* rhombohedral In5P4As (R3m): LAK m_h* (harmonic average over directions) 0.202 m₀